Simulation summary

crystal; space group; method; remark; result
Ba2Cu2GaF12; P-1, triclinic; DFT-r2SCAN; may be too low, without LO-TO splitting; highest phonon frequency 585 cm-1
CsClO3; R3m, rhombohedral; DFT-r2SCAN; -; "highest phonon frequency 1016 cm-1; highest longitudinal phonon frequency at gamma 1016 cm-1; mean phonon frequency 349 cm-1; Debye temperature of the mean phonon frequency 670 K; widest phonon gap 333 cm-1; zero point energy 65.0 meV/atom"
CuAlO(AsO4); P21/c, monoclinic; DFT-r2SCAN; -; "highest phonon frequency 1010 cm-1; highest longitudinal phonon frequency at gamma 1006 cm-1; mean phonon frequency 432 cm-1; Debye temperature of the mean phonon frequency 829 K; widest phonon gap 51 cm-1; zero point energy 80.3 meV/atom"
Ag3VSeS3; R3m, rhombohedral; r2SCAN+rVV10; -; "highest phonon frequency 410 cm-1; highest longitudinal phonon frequency at gamma 407 cm-1; mean phonon frequency 186 cm-1; Debye temperature of the mean phonon frequency 356 K; widest phonon gap 62 cm-1; zero point energy 34.5 meV/atom"
Ga3AlP4; P-43m, cubic; DFT-r2SCAN; -; "highest phonon frequency 465 cm-1; highest longitudinal phonon frequency at gamma 457 cm-1; mean phonon frequency 266 cm-1; Debye temperature of the mean phonon frequency 509 K; widest phonon gap 42 cm-1; zero point energy 49.4 meV/atom"
NaCdVO4; Cmcm, orthorhombic; DFT-r2SCAN; -; "highest phonon frequency 960 cm-1; highest longitudinal phonon frequency at gamma 960 cm-1; mean phonon frequency 340 cm-1; Debye temperature of the mean phonon frequency 652 K; widest phonon gap 265 cm-1; zero point energy 63.2 meV/atom"
Gd2Si2O7; P21/c, monoclinic; DFT-r2SCAN; -; "highest phonon frequency 1050 cm-1; highest longitudinal phonon frequency at gamma 1050 cm-1; mean phonon frequency 444 cm-1; Debye temperature of the mean phonon frequency 852 K; widest phonon gap 143 cm-1; zero point energy 82.6 meV/atom"
Cu3ScO6; Cmmm, orthorhombic; DFT-r2SCAN; may be too low, without LO-TO splitting; highest phonon frequency 739 cm-1
AgAlTe2; I-42d, tetragonal; r2SCAN+rVV10; -; "highest phonon frequency 336 cm-1; highest longitudinal phonon frequency at gamma 332 cm-1; mean phonon frequency 145 cm-1; Debye temperature of the mean phonon frequency 277 K; widest phonon gap 137 cm-1; zero point energy 26.9 meV/atom"
NbIrS4; Pmn21; r2SCAN+rVV10; -; "highest phonon frequency 440 cm-1; mean phonon frequency 255 cm-1; Debye temperature of the mean phonon frequency 490 K; widest phonon gap 27 cm-1; zero point energy 47.5 meV/atom; isochoric specific heat at 298 K 0.315 J/(g K)"
Ba4ZrRu3O12; R-3m; DFT-r2SCAN; -; "highest phonon frequency 802 cm-1; mean phonon frequency 302 cm-1; Debye temperature of the mean phonon frequency 579 K; widest phonon gap 92 cm-1; zero point energy 56.1 meV/atom; isochoric specific heat at 298 K 0.358 J/(g K)"
Mg2CdSeS2; Cmc21, orthorhombic; r2SCAN+rVV10; -; "highest phonon frequency 402 cm-1; highest longitudinal phonon frequency at gamma 402 cm-1; mean phonon frequency 207 cm-1; Debye temperature of the mean phonon frequency 396 K; widest phonon gap 8 cm-1; zero point energy 38.4 meV/atom"
MnTa2Se4; C2/m, monoclinic; DFT-r2SCAN; may be too low, without LO-TO splitting; highest phonon frequency 274 cm-1
La2YScS6; P21/c, monoclinic; DFT-r2SCAN; -; "highest phonon frequency 372 cm-1; highest longitudinal phonon frequency at gamma 372 cm-1; mean phonon frequency 187 cm-1; Debye temperature of the mean phonon frequency 359 K; widest phonon gap 20 cm-1; zero point energy 34.8 meV/atom"
SrZnMnF6; P312, trigonal; r2SCAN+U; -; "highest phonon frequency 456 cm-1; highest longitudinal phonon frequency at gamma 456 cm-1; mean phonon frequency 232 cm-1; Debye temperature of the mean phonon frequency 444 K; widest phonon gap 0 cm-1; zero point energy 43.1 meV/atom"
Y2Ti4O11; C2/c, monoclinic; DFT-r2SCAN; -; "highest phonon frequency 851 cm-1; highest longitudinal phonon frequency at gamma 849 cm-1; mean phonon frequency 380 cm-1; Debye temperature of the mean phonon frequency 730 K; widest phonon gap 0 cm-1; zero point energy 70.7 meV/atom"
clinopyroxene MgGeO3; C2/c, monoclinic; DFT-r2SCAN; -; "highest phonon frequency 908 cm-1; highest longitudinal phonon frequency at gamma 900 cm-1; mean phonon frequency 419 cm-1; Debye temperature of the mean phonon frequency 804 K; widest phonon gap 70 cm-1; zero point energy 78.0 meV/atom"
MnOF2; P21/c; r2SCAN+U; may be too low, without LO-TO splitting; highest phonon frequency 1355 cm-1
CsDyZnTe3; Cmcm, orthorhombic; r2SCAN+rVV10; -; "highest phonon frequency 197 cm-1; highest longitudinal phonon frequency at gamma 197 cm-1; mean phonon frequency 96 cm-1; Debye temperature of the mean phonon frequency 184 K; widest phonon gap 0 cm-1; zero point energy 17.8 meV/atom"
Li8PbO6; R-3, rhombohedral; DFT-r2SCAN; -; "highest phonon frequency 731 cm-1; highest longitudinal phonon frequency at gamma 731 cm-1; mean phonon frequency 388 cm-1; Debye temperature of the mean phonon frequency 744 K; widest phonon gap 17 cm-1; zero point energy 72.2 meV/atom"
WN2; Fd-3m, cubic; DFT-r2SCAN; -; "highest phonon frequency 1251 cm-1; mean phonon frequency 399 cm-1; Debye temperature of the mean phonon frequency 766 K; widest phonon gap 267 cm-1; zero point energy 74.3 meV/atom; isochoric specific heat at 298 K 0.261 J/(g K)"
CuMn2F9; P-3m1, trigonal; r2SCAN+U; "has imaginary modes; may be too low, without LO-TO splitting"; highest phonon frequency 593 cm-1
YMgIn; P-62m; DFT-r2SCAN; -; "highest phonon frequency 285 cm-1; mean phonon frequency 146 cm-1; Debye temperature of the mean phonon frequency 280 K; widest phonon gap 31 cm-1; zero point energy 27.2 meV/atom; isochoric specific heat at 298 K 0.313 J/(g K)"
Ca3Bi2O7; Cmc21, orthorhombic; DFT-r2SCAN; "has imaginary modes; may be too low, without LO-TO splitting"; highest phonon frequency 513 cm-1